Calculated properties

When the neutral hydrogen interstitial (H_i) in Al2Ni (space group P-3m1) (in the nickel-rich limit, using a cell of 27 atoms) is calculated with DFT-LDA (remark: doubtful: it includes the strain energy of another functional's geometry), the defect formation energy is -0.15 eV.